The (001) surface of FeAs4 (space group C2/m) (18.6 Å film) was studied in HSE, where its work function equals 4.9 eV.